At the LAK on r2SCAN geometries level, an O atom (bonded to 2 In and 2 Zn; 3.33 Å from the defect) at interstitial H (charge -1; as H on metal; nearest metals Zn at 1.6 Å, In at 1.9 Å, In at 2.3 Å, Zn at 3.0 Å and Zn at 3.5 Å) in a-InGaZnO (In:Ga:Zn = 3:1:1) (remark: such values missed their lab check; a learned potential made the glass; usually not the lowest form at this charge; the sign means little, as η is near 1) shows a nuclear quadrupole coupling constant C_Q of ¹⁷O of 1.69 MHz.